Computed values

We ran LDA (VWN) on tetragonal RuCuGa2 (space group P4/mmm, No. 123) and found that its density of states within about 0.2 eV of the Fermi level is 0.309 states/eV per atom and its mean Fermi velocity is 6.326 10⁵ m/s.